At the r²SCAN level, Sc5Ge2S3 in I4/mmm shows a crystallographic density Dx of 4.05 g cm⁻³, a decomposition energy (negative if stable) of 24 meV/atom, a cohesive energy per atom of 5.33 eV atom⁻¹ and an electronic DOS g(EF) of 0.30 per eV per atom. According to G0W0 with spin-orbit coupling, Mg2RuCl6 in C2/m has a calculated electronic band gap of 4.14 eV. At the r²SCAN level, Te2O5 in P21 shows an enthalpy of formation of -1.00 eV atom⁻¹. According to r²SCAN, MgNiAl2(103) in P4/mmm (ISPIN = 1) has a vacuum work function of 4.00 eV.